First-principles data

Compound & Symmetry & System & Method & Remark & Result \\
\hline
alpha-alumina & R-3c & complex of O-site C and an interstitial H atom, M_tot = 1 μ_B at q = -2, M_tot = 0 μ_B at q = -3 & DFT-r2SCAN & one charge is never the lowest (negative U); the pair isn't bound at some charges; the carrier changes its orbital on the way; such barriers missed their lab check, and real ones can be far lower & classical electron capture barrier at charge -2 from the configuration coordinate diagram 0.00 eV; activation barrier for capture of an electron at charge -2, Marcus model 0.01 eV; Marcus activation energy for hole capture by the defect in charge state -3 0.66 eV \\
c-silicon & - & complex of Pt at a substitutional site and an interstitial F atom, μ_tot(q = 0) = 1 μB, μ_tot(q = -1) = 0 μB, q = 0 in a metastable atomic configuration & DFT-r2SCAN & from an extrapolated curve; such barriers missed their lab check, and real ones can be far lower & classical thermal barrier for hole capture from the 1D configuration-coordinate model, starting charge state -1 0.24 eV \\
anatase titanium dioxide & I41/amd & Ti-site Bi, M_tot = 0 μ_B at q = +1, M_tot = 1 μ_B at q = 0 & DFT-HSE06 & one charge is never the lowest (negative U); the host also self-traps holes; such barriers missed their lab check, and real ones can be far lower & classical thermal barrier for hole capture from the 1D configuration-coordinate model, starting charge state 0 1.00 eV; Marcus activation energy for hole capture by the defect in charge state 0 0.90 eV \\
IGZO & P2/m & complex of O-site N and Ga-site Si, cation-ordered cell, O site with 2 Ga + 2 Zn neighbours and average bond length 2.03 Å, M = 1 μB at charge +3, M = 0 μB at charge +2 & HISS & the pair isn't bound at some charges; such barriers missed their lab check, and real ones can be far lower & classical electron capture barrier at charge +3 from the configuration coordinate diagram 0.15 eV; activation barrier for capture of an electron at charge +3, Marcus model 0.12 eV; classical thermal barrier for hole capture from the 1D configuration-coordinate model, starting charge state +2 0.05 eV; Marcus activation energy for hole capture by the defect in charge state +2 0.04 eV \\